Simulation summary

S at the Σ3 (111)[1-10] symmetric tilt grain boundary in fcc Rh, most stable site, one solute atom per 0.75 nm²; DFT (r2SCAN); d_min(S-Rh) at the S solute: 2.33 Å; Bader charge of the S solute: -0.33 e; sulfur solute atomic volume from Voronoi analysis: 13.6 Å^3
S at the Rh(111)/TiN(111) coincidence interface with Ti-terminated TiN, most stable site, one solute atom per 1.00 nm², matched at 16:13 surface cells, rotated by 13.9°, TiN strained by -0.4% and -0.4%; DFT (r2SCAN) (remark: an idealized interface, with no sites tried inside the TiN); d_min(S-Rh) at the S solute: 2.29 Å; d_min(S-Ti) at the S solute: 2.41 Å; Bader charge of the S solute: -0.59 e; local magnetic moment of the S solute from Hirshfeld analysis: 0.00 μB; sulfur solute atomic volume from Voronoi analysis: 12.9 Å^3